Computed values

We ran LDA on wurtzite AlN alloyed with Sr and Si at 12.5% and 12.5% of the cation sites, respectively (stress-free, one quasi-random Al36Sr6Si6N48 cell) and found that its static permittivity perpendicular to c (at fixed strain) is 9.81 and its static permittivity along c (at fixed strain) is 10.72.

When the splitting of a free TaI5 molecule into neutral TaI4 and I fragments is calculated with ωB97M-V//ωB97X-D3(BJ) (remark: not checked against measurements), the bond dissociation energy at 0 K is 1.67 eV.

When the reaction Si(CH3)3(N(C(CH3)(NCH3))(CH3))* → Me-amd* + Si(CH3)3* on Ir(111) (Me-amd: N,N'-dimethylacetamidinate) is calculated with harmonic transition-state theory on optB88-vdW//rev-vdW-DF2 (remark: the same calculation in rev-vdW-DF2 missed its lab check on barriers), the log10 of the forward rate constant in s⁻¹ (200 °C) is 4.9, the log10 of the forward rate constant in s⁻¹ (300 °C) is 6.4, the log10 of the forward rate constant in s⁻¹ (400 °C) is 7.5, the log10 of the backward rate constant in s⁻¹ (300 °C, per site at unit coverages) is -5.4 and the log10 of the reaction probability per collision from the gas (300 °C) is 0.0.

When an undercoordinated C atom with three Si neighbours near the interface of 4H-SiC/SiO2 on the polar faces of the 4H-SiC (0.9 Å into the 4H-SiC from interface 2, the C face, (000-1), of 4H-SiC against SiO2) is calculated with HSE (remark: one site in one model; this method failed its lab check), the effective correlation energy U (charge 0) is 2.00 eV.

When the reaction Mo(C6H6)* + H2 → MoH(C6H6·H)* on amorphous Al2O3 surface with 7.2 OH groups per nm² after chemisorption of Mo(C6H6)2 as Mo(C6H6)* with elimination of C6H6 (1.11 nm² cell, gas at 10 Pa) is calculated with transition-state theory on rev-vdW-DF2//r2SCAN+rVV10 (remark: not checked against measurements; a lower path may exist; one patch of a glass that a learned potential made; the precursor's own reaction is doubtful; the slab has a lower form; with estimated vibrations), the log10 of the rate constant of the reaction from the adsorbed state in s⁻¹ (250 °C) is 2.7.

We ran ωB97M(2)//PBE0-D3(BJ) on the gas-phase reaction Al(N(CH3)2)2(dmap) → Al(CH3N(CH2)CH2CH(CH3)O)(N(CH3)2) + HN(CH3)2 (dmap: 1-dimethylamino-2-propoxide) (remark: the same calculation in ωB97M-V missed its lab check on main-group barriers; the saddle lies below the separated products) and found that its activation enthalpy at 298 K (one step) is 168.2 kJ/mol.

We ran r²SCAN on an O atom (bonded to 2 Ga and 1 Zn; to 3 Ga and 1 Zn without the defect; 2.50 Å from the defect) at an O vacancy (charge 0; the missing O was bonded to 1 In, 1 Ga and 2 Zn; nearest metals In at 1.6 Å, Zn at 1.8 Å, Ga at 2.3 Å, Zn at 2.8 Å and Ga at 3.4 Å) in a-InGaZnO4 cooled at a rate of 270 × 10¹² K/s (remark: not checked against measurements; a learned potential made the glass; with the core hole its sign may differ) and found that its initial-state O 1s binding-energy shift (relative to its element's mean in the defect-free film) is 0.28 eV and its initial-state O 1s binding-energy shift (relative to the same atom without the defect) is 0.14 eV.

We ran RPBE//rev-vdW-DF2 on an adlayer of Cp on Ru/Si-terminated CsCl-type RuSi(110) (1.7 nm² cell) (remark: not checked against measurements) and found that its mean formation energy per adsorbate (0.6 per nm², against CH4(g) and H2(g)) is 6.88 eV, its mean formation energy per adsorbate (1.2 per nm², against CH4(g) and H2(g)) is 6.89 eV, its mean formation energy per adsorbate (1.8 per nm², against CH4(g) and H2(g)) is 6.99 eV, its mean formation energy per adsorbate (2.4 per nm², against CH4(g) and H2(g)) is 7.13 eV, its mean formation energy per adsorbate (2.9 per nm², against CH4(g) and H2(g)) is 7.24 eV and its mean formation energy per adsorbate (3.5 per nm², against CH4(g) and H2(g)) is 7.37 eV.

When the reaction AlH(Me-amd)* → Al(Me-amd)* + H* on Al-terminated θ-CuAl2(001) (Me-amd: N,N'-dimethylacetamidinate) is calculated with RPBE//rev-vdW-DF2 (remark: this method puts whole depositions too far uphill), the reaction energy (each species adsorbed separately) is 0.36 eV.

When rock salt GaN with Zn on 12.5% of the cation sites and Ti on 12.5% of the cation sites (stress-free, one quasi-random Ga36Zn6Ti6N48 cell) is calculated with r2SCAN+rVV10, the volume per cation site is 18.95 Å³.

When a metal–ferroelectric–metal stack (P4mm KNbO3 (001) film, TiC (001) electrodes, short-circuited) (17 cation planes thick, ending in KO, rock-salt TiC strained to fit the film, abrupt single-domain model) is calculated with RPBE on r2SCAN+rVV10 geometries (remark: the same calculation in HSE06 missed its lab check; the electrode is strained by up to 8.1%; sensitive to the k-mesh; carriers spilled into the film in r2SCAN+rVV10, so barriers and fields reflect a pinned band edge, not the interface), the electron barrier (interface that the polarization points away from) is 0.18 eV, the electron barrier (interface that the polarization points toward) is -0.50 eV, the hole barrier (interface that the polarization points away from) is 1.45 eV and the hole barrier (interface that the polarization points toward) is 2.13 eV.

We ran scalar-relativistic ωB97M-V on a single gas-phase pair of neutral Pd and Bi atoms (lowest electronic state found, relative to the separate atoms) (remark: not checked against measurements) and found that its interaction energy (0.4 Å apart) is 8448.7 eV, its interaction energy (0.45 Å apart) is 5911.5 eV, its interaction energy (0.5 Å apart) is 4277.0 eV, its interaction energy (0.6 Å apart) is 2402.9 eV, its interaction energy (0.7 Å apart) is 1395.6 eV and its interaction energy (0.8 Å apart) is 830.3 eV.

When the singly charged C2H6NO2 cation in the aqueous phase (singlet, protonated at amine N and carboxyl O; ligand, in any protonation state: glycinate) is calculated with B3LYP-D4/C-PCM with 12 explicit outer waters (remark: a structure keeps a stray imaginary mode), the mean number of hydrogen bonds donated to the outer waters is 4 and the mean number of hydrogen bonds accepted from the outer waters is 2.

When a ferroelectric o-phase (Pca21) Hf0.5Zr0.5O2 (111) layer between two grounded Ru (0001) contacts (6 cation planes thick, ordered alloy, hcp Ru strained to fit the film, abrupt single-domain model, polarization counted from cubic fluorite, with 1/4 O added for each outermost cation at its top interface, polarized toward the top interface) is calculated with RPBE on r2SCAN+rVV10 geometries (remark: not checked against measurements), the shift of the top interface's electron barrier from the stoichiometric interface's is -0.04 eV.

When CH4-adsorbed hydroxylated wurtzite ZnO(0001) slab with 5.6 bridging OH/nm² (coverage 0.92 per nm², intact) is calculated with r2SCAN+rVV10 (remark: the slab has an unscreened polarization field), the net Bader charge on the adsorbate is -0.02 e and the vacuum level shift on adsorption is 0.02 eV.

We ran transition-state theory on rev-vdW-DF2//r2SCAN+rVV10 on the reaction [C4H9S]* + GaMe3 → Me* + [C4H9S]GaMe2 (GaMe3 = trimethylgallium) at a full inhibitor layer of butanethiol (bound by BuSH → C4H9S* + ½ H2; 5.9 per nm²), less one molecule per cell, on bare Mo(110) (1.54 nm² cell, gas at 10 Pa) (remark: not checked against measurements; from a constrained structure, not a true saddle; the top may be a constrained point on the way into the layer; with estimated vibrations) and found that its log10 of the rate constant of the reaction from the adsorbed state in s⁻¹ (250 °C) is -1.4.